r²SCAN predicts that orthorhombic Hf2Co4SiGe3 (space group Amm2) has a mean interatomic distance between germanium and its 5 nearest neighbouring atoms of 2.307 Å.
r²SCAN predicts that orthorhombic SnAg4Ba2Ge3 (space group Amm2) has a mean interatomic distance between germanium and its 5 nearest neighbouring atoms of 2.684 Å.